{"compound": "TlTa2", "space_group": "I4/mmm, #139", "method": "MACE-MPA-0 (machine-learned potential)", "lowest zone-center optical phonon frequency (negative if imaginary) [cm-1]": 65.52}
{"compound": "CuMgBa2", "space_group": "R3m, #160", "method": "HSE06 hybrid DFT", "lowest zone-center optical phonon frequency (negative if imaginary) [cm-1]": 40.70}
{"compound": "hexagonal moly disilicide", "system": "(10-10) biaxial strain, ε = -2.4%", "method": "PET-OMat-S+D3(BJ) (machine-learned potential)", "lowest zone-center optical phonon frequency (negative if imaginary) [cm-1]": 189.3}
{"compound": "columbium", "space_group": "Fddd, #70", "system": "(010) biaxial strain, ε = -0.75%", "method": "r2SCAN meta-GGA", "lowest zone-center optical phonon frequency (negative if imaginary) [cm-1]": -41.28}
{"compound": "L10 FeNi", "system": "+1.2% shear, axes [001] and [100]", "method": "HSE06 hybrid DFT", "remark": "doubtful: it relaxed to a cell whose proportions differ from the given one's by over 8%", "lowest zone-center optical phonon frequency (negative if imaginary) [cm-1]": 218.5}
{"compound": "ordered YAs0.75Sb0.25", "space_group": "Cmmm, #65", "method": "DFT (PBEsol)", "lowest zone-center optical phonon frequency (negative if imaginary) [cm-1]": 84.10}
{"compound": "In2Sr3O5Se", "space_group": "P4/mmm, #123", "system": "in the Ba3In2O5Se lattice", "method": "HSE06 hybrid DFT", "lowest zone-center optical phonon frequency (negative if imaginary) [cm-1]": -94.90}
{"compound": "WPt2Cu", "space_group": "Pmmm", "method": "EAM (force field)", "lowest zone-center optical phonon frequency (negative if imaginary) [cm-1]": 61.83}
{"compound": "CoTa4Si", "space_group": "I422, #97", "method": "HSE06 hybrid DFT", "lowest zone-center optical phonon frequency (negative if imaginary) [cm-1]": 83.85}
{"compound": "orthorhombic tridymite (SiO2)", "space_group": "C2221", "system": "-2% uniaxial strain along [001]", "method": "DFT (PBEsol)", "lowest zone-center optical phonon frequency (negative if imaginary) [cm-1]": 50.23}
{"compound": "NiCoAg10", "space_group": "I4/mmm, #139", "method": "DFT (PBEsol)", "lowest zone-center optical phonon frequency (negative if imaginary) [cm-1]": 63.68}
{"compound": "PtNO2F6", "space_group": "Cmmm, #65", "system": "at 1.5 GPa", "method": "rVV10", "lowest zone-center optical phonon frequency (negative if imaginary) [cm-1]": -34.15}
{"compound": "AlIrRuHf", "space_group": "F-43m, #216", "system": "-1% strain applied along the [111] axis", "method": "r2SCAN meta-GGA", "lowest zone-center optical phonon frequency (negative if imaginary) [cm-1]": 175.6}
{"compound": "chalcopyrite copper aluminium disulphide", "system": "(110) biaxial strain, ε = -3%", "method": "r2SCAN meta-GGA", "lowest zone-center optical phonon frequency (negative if imaginary) [cm-1]": 76.14}
{"compound": "Al3WHf2", "space_group": "R-3m, #166", "system": "+3% [0001] uniaxial strain, lateral dimensions fixed", "method": "DFT (PBEsol)", "lowest zone-center optical phonon frequency (negative if imaginary) [cm-1]": 94.89}
{"compound": "NiFeMn2", "space_group": "Pmm2, #25", "system": "at 4 GPa", "method": "SG4", "lowest zone-center optical phonon frequency (negative if imaginary) [cm-1]": 150.6}
{"compound": "ordered Zr0.5Ti0.5Te2", "space_group": "P2/m, #10", "method": "rVV10", "lowest zone-center optical phonon frequency (negative if imaginary) [cm-1]": 64.84}
{"compound": "LaTiAs", "space_group": "P4/nmm", "method": "PET-MAD-S 1.6 (machine-learned potential)", "lowest zone-center optical phonon frequency (negative if imaginary) [cm-1]": 82.31}
{"compound": "TiIr2In", "space_group": "Fm-3m", "method": "r2SCAN meta-GGA", "lowest zone-center optical phonon frequency (negative if imaginary) [cm-1]": 81.62}
{"compound": "MnCr2", "space_group": "Cmcm, #63", "system": "(010) plane strained biaxially by +1.6%, remaining dimensions unchanged", "method": "CHGNet 0.3.0 (machine-learned potential)", "lowest zone-center optical phonon frequency (negative if imaginary) [cm-1]": 27.44}
{"compound": "ordered Ga0.25In0.75As", "space_group": "P2/m, #10", "method": "r2SCAN meta-GGA", "lowest zone-center optical phonon frequency (negative if imaginary) [cm-1]": 34.89}
{"compound": "LaAg2GeSi", "space_group": "I4mm", "method": "r2SCAN meta-GGA", "lowest zone-center optical phonon frequency (negative if imaginary) [cm-1]": 77.90}
{"compound": "ZnCd5SSe5", "space_group": "R3, #146", "system": "(0001) biaxial strain, ε = +0.5%", "method": "Stillinger-Weber (force field)", "lowest zone-center optical phonon frequency (negative if imaginary) [cm-1]": 77.96}
{"compound": "ordered LuTe0.5S0.5", "space_group": "R-3m, #166", "method": "DFT (PBEsol)", "lowest zone-center optical phonon frequency (negative if imaginary) [cm-1]": 104.4, "e-ph resistivity at 300 K (I ∥ ab) [μΩ-cm]": 38.37, "phonon resistivity ρ_ph parallel to c at T = 300 K [μΩ-cm]": 176.6, "e-ph coupling constant": 0.344, "conduction-electron mean free path at 300 K [nm]": 10.06}
{"compound": "AlNi2", "space_group": "Cmc2_1, #36", "method": "EAM (force field)", "remark": "doubtful: it relaxed to a cell whose proportions differ from the given one's by over 8%", "lowest zone-center optical phonon frequency (negative if imaginary) [cm-1]": 51.94}
{"compound": "VFe4Pd", "space_group": "F-43m", "method": "r2SCAN meta-GGA", "remark": "doubtful", "lowest zone-center optical phonon frequency (negative if imaginary) [cm-1]": 101.7}
{"compound": "PdSrSi3", "space_group": "I4mm, #107", "method": "DFT (PBEsol)", "lowest zone-center optical phonon frequency (negative if imaginary) [cm-1]": 127.7, "e-ph resistivity at 300 K (I ∥ ab) [μΩ-cm]": 15.64, "phonon resistivity ρ_ph parallel to c at T = 300 K [μΩ-cm]": 31.29, "e-ph coupling constant": 0.472, "conduction-electron mean free path at 300 K [nm]": 8.237}
{"compound": "2H-niobium(IV) sulfide", "system": "(0001) plane strained biaxially by +2.4%, remaining dimensions unchanged", "method": "GFN1-xTB (tight binding)", "remark": "doubtful: it relaxed to a cell whose proportions differ from the given one's by over 8%", "lowest zone-center optical phonon frequency (negative if imaginary) [cm-1]": -44.73}
{"compound": "Ga3AlN3As", "space_group": "Pm", "system": "-2.4% biaxial strain in the (001) plane", "method": "SevenNet-0 (machine-learned potential)", "remark": "doubtful: it relaxed to a cell whose proportions differ from the given one's by over 8%", "lowest zone-center optical phonon frequency (negative if imaginary) [cm-1]": 68.29}
{"compound": "W5Mo", "space_group": "C2/m, #12", "method": "r2SCAN meta-GGA", "lowest zone-center optical phonon frequency (negative if imaginary) [cm-1]": 127.3}
{"compound": "copper aluminium ditelluride", "space_group": "Pm, #6", "system": "at 0.5 GPa", "method": "rVV10", "lowest zone-center optical phonon frequency (negative if imaginary) [cm-1]": 29.12}
{"compound": "YSbO4", "space_group": "I4_1/a, #88", "method": "r²SCAN+D3(BJ)", "lowest zone-center optical phonon frequency (negative if imaginary) [cm-1]": 91.50, "one-third of the trace of the high-frequency dielectric tensor": 4.082, "orientationally averaged refractive index in the long-wavelength limit": 2.021, "n_e − n_o": -0.036}